Simulation summary

When MgPb3Sn2Se6 (P3m1) (-2% uniaxial strain along [11-20]) is calculated with SevenNet-l3i5 (machine-learned potential), the energy relative to the unstrained cell is 1.535 meV/atom and the uniaxial stress, positive in tension is -0.884 GPa.